First-principles data

With r2SCAN meta-GGA, we obtain for Ba2Pt3Ga in Pmm2, no. 25 a density of states within about 0.4 eV of the Fermi energy of 0.482 states/eV per atom.